Computed values

When a sheet of HfTaS2Se2 is calculated with vdW-DF3-opt1 (remark: doubtful), the work function Φ is 5.10 eV.
We ran HSE06 on the (1 1 0) facet of tetragonal Sc3Pd2 [P4/mmm] (9.2 Å thick film) and found that its work function Φ is 3.36 eV.